DFT results

| compound | case | theory | remark | result |
|---|---|---|---|---|
| carbon ingress at the (10-10) face of ruthenium | 1.4 C nm⁻², initial state: lowest-energy site ≤ 2.15 Å deep, final state: lowest-energy site 2.15–4.3 Å deep | RPBE on rescaled rev-vdW-DF2 geometries | - | energy barrier for the entire pathway, neglecting zero-point vibrational energy 2.01 eV |
| Cl-passivated Si(110) | reaction GeH4(g) + Cl* → GeH3* + HCl(g) (exchange with a surface group; the two bonds swap partners) at a surface Si atom, 1.25 nm² surface cell | ωB97M-V//r²SCAN+rVV10 | not checked against measurements; includes a rearrangement after desorption; includes the strain of a crowded layer | overall barrier height, largest energy difference between any state and a later, higher one, counting desorption 3.70 eV |
| diffusion of subsurface S toward the Rh(111) surface | absorbed S (up to 2.15 Å deep) to adsorbed, each in its lowest-energy site, 1.8 atoms/nm² | RPBE on rescaled rev-vdW-DF2 geometries | not checked against measurements; a host atom moved far off its site; the saddle leads to a state with a displaced host atom | energy barrier for the entire pathway, neglecting zero-point vibrational energy 0.14 eV |
| diffusion of subsurface C toward the Mo(110) surface | 1.8 C nm⁻², initial state: lowest-energy site 2.15–4.3 Å deep, final state: lowest-energy site ≤ 2.15 Å deep | RPBE on rescaled rev-vdW-DF2 geometries | - | energy barrier for the entire pathway, neglecting zero-point vibrational energy 1.48 eV |